crystal; symmetry; system; functional; result
bixbyite In₂O₃; -; substitutional Y on the In site (YIn), In position of site symmetry C2, charge state 0; DFT-PBEsol; "Y–O distance to the 2 nearest O neighbors 2.20 Å; spring constant along the Y–O axis for each of the 2 nearest O atoms 5.7 eV/Å²; d(Y–O) for the 3rd–4th nearest O atoms 2.24 Å; radial force constant per pair for the 3rd to 4th shortest Y–O distances 4.8 eV/Å²; interatomic distance r between Y and its 5th–6th closest O atoms 2.30 Å; radial spring constant between yttrium and the 5th to 6th closest oxygen atoms 3.4 eV/Å²"
cassiterite (SnO₂); -; substitutional Y on the Sn site (YSn), charge state -1; DFT-PBEsol; "Y–O distance to the 2 nearest O neighbors 2.18 Å; spring constant along the Y–O axis for each of the 2 nearest O atoms 6.3 eV/Å²; d(Y–O) for the 3rd–6th nearest O atoms 2.20 Å; radial force constant per pair for the 3rd to 6th shortest Y–O distances 5.7 eV/Å²"
monoclinic HfO₂; P2₁/c, No. 14; substitutional Y on the Hf site (YHf), charge state -1; DFT-PBEsol; "distance between Y and its 7th closest O neighbour 2.32 Å; spring constant along the line from yttrium to the 7th closest oxygen atom 2.4 eV/Å²"